Simulation summary

| Crystal | Symmetry | Case | Functional | Remark | Result |
|---|---|---|---|---|---|
| InGaAl2Sb2As2 | Cm | +3.6% uniaxial strain along [010] | PBEsol | - | total energy per atom referenced to zero strain 7.995 meV per atom; uniaxial stress (tension positive) 2.582 GPa |
| orthorhombic RbKAu2SeS | Amm2, orthorhombic | -1% (001) biaxial strain | r2SCAN | - | total energy per atom referenced to zero strain 0.578 meV per atom; average in-plane stress (tensile positive) -0.324 GPa |
| SnGe | R-3m | +1% biaxial strain in the (0001) plane | PET-OMat-S (machine-learned potential) | - | total energy per atom referenced to zero strain 1.665 meV per atom; average in-plane stress (tensile positive) 0.859 GPa |
| NaCl-type sodium bromide | - | strained +1.12% in shear between [110] and [001] | PET-OMAD-S (machine-learned potential) | - | total energy per atom referenced to zero strain 0.095 meV per atom; shear component of the stress tensor 0.105 GPa |
| monoclinic Zn6S5Te | Cm, monoclinic | under uniaxial strain of +1% in the [010] direction | PBEsol | - | total energy per atom referenced to zero strain 0.563 meV per atom; uniaxial stress (tension positive) 0.875 GPa |
| cubic triiron aluminide | Fm-3m, cubic | +1% (001) biaxial strain | SevenNet-0 (machine-learned potential) | - | total energy per atom referenced to zero strain 0.763 meV per atom; average in-plane stress (tensile positive) 1.060 GPa |
| tetragonal aluminum phosphide | P42/mnm, tetragonal | +1.5% (100) biaxial strain | GFN1-xTB (tight binding) | - | total energy per atom referenced to zero strain 3.138 meV per atom; average in-plane stress (tensile positive) 1.528 GPa |
| cubic Ba2LuPO6 | Fm-3m, cubic | -0.8% (001) biaxial strain | PET-MAD-S 1.6 (machine-learned potential) | - | total energy per atom referenced to zero strain 1.724 meV per atom; average in-plane stress (tensile positive) -2.772 GPa |
| orthorhombic sodium tin bromide | Cmc21, orthorhombic | +0.5% (010) biaxial strain | rVV10 | - | total energy per atom referenced to zero strain 0.125 meV per atom; average in-plane stress (tensile positive) 0.122 GPa |
| tetragonal germanium diselenide | I-42d, tetragonal | -3% (110) biaxial strain | rVV10 | doubtful: it relaxed to a cell whose proportions differ from the given one's by over 8% | total energy per atom referenced to zero strain 7.335 meV per atom; average in-plane stress (tensile positive) -1.396 GPa |
| orthorhombic Rb4I3BrF4 | Amm2, orthorhombic | under uniaxial strain of +1.5% in the [001] direction | MACE-MPA-0+D3(BJ) (machine-learned potential) | - | total energy per atom referenced to zero strain 1.057 meV per atom; uniaxial stress (tension positive) 0.614 GPa |
| φ-AgIn2 | I4/mcm, tetragonal | -3% (001) biaxial strain, out-of-plane dimension fixed | r2SCAN | doubtful: the k-mesh, or the interpolation on it, may be too coarse | total energy per atom referenced to zero strain 20.51 meV per atom |
| trigonal Sr3Ga3Ge2SbO14 | P321, trigonal | -1.5% (0001) biaxial strain | r2SCAN | - | total energy per atom referenced to zero strain 3.367 meV per atom; average in-plane stress (tensile positive) -2.719 GPa |
| monoclinic GaAl3N3As | Pm, monoclinic | under uniaxial strain of -0.8% in the [100] direction | HSE06 | - | total energy per atom referenced to zero strain 0.673 meV per atom; uniaxial stress (tension positive) -2.020 GPa |
| rutile tin dioxide | - | under uniaxial strain of -1% in the [001] direction | rigid-ion Morse (force field) | - | total energy per atom referenced to zero strain 1.337 meV per atom; uniaxial stress (tension positive) -3.585 GPa |
| orthorhombic Mg4ZnO5 | Immm, orthorhombic | -2% (010) biaxial strain | rigid-ion Morse (force field) | - | total energy per atom referenced to zero strain 8.540 meV per atom; average in-plane stress (tensile positive) -7.636 GPa |